Calculations on W3MoSi8 (Cmmm) with DFT-r2SCAN yield a DOS within ~0.4 eV of E_F of 0.101 states/eV per atom.

With DFT-HSE06, we obtain for Ru substituting for Co (next to 10 Co and 2 Cu) in Co6Cu (C2/m) (1 in 30) a DOS within ~0.4 eV of E_F of 0.271 states/eV per atom, a spin polarisation in the vicinity of the Fermi level of -21.54 %, a total spin magnetic moment of the cell of 56.67 μB and a highest spin magnetic moment among all atomic sites of 2.135 μB.

With DFT-r2SCAN, we obtain for Hf substituting for Ag (site 1 of 2) in 4H-Ag (P63/mmc) (1 in 36) a DOS within ~0.4 eV of E_F of 0.300 states/eV per atom.

With r2SCAN+SOC, we obtain for neutral interstitial argon (Ar_i) in La2PtPdP2 (P-6m2) (24-site supercell) a DOS within ~0.4 eV of E_F of 0.295 states/eV per atom.

With DFT-HSE06, we obtain for Au7CuIn2Sb2 (Fmmm) a DOS within ~0.4 eV of E_F of 0.319 states/eV per atom.

Calculations on the neutral silicon vacancy (VSi) in La4Si3 (I-43d) (28-site supercell) with HSEsol yield a DOS within ~0.4 eV of E_F of 0.583 states/eV per atom.

Calculations on the neutral indium vacancy (Vac_In) in Sc2VInN (P4/mmm) (30-site supercell) with DFT (LDA) yield a DOS within ~0.4 eV of E_F of 0.761 states/eV per atom, a spin polarisation in the vicinity of the Fermi level of -11.22 %, a total spin magnetic moment of the cell of 7.824 μB and a highest spin magnetic moment among all atomic sites of 1.353 μB.

Calculations on a tantalum substitutional on vanadium (Ta_V) in VW2GeSi5 (I4mm) (on 1 of 4 sublattice sites) with DFT-HSE06 yield a DOS within ~0.4 eV of E_F of 0.186 states/eV per atom.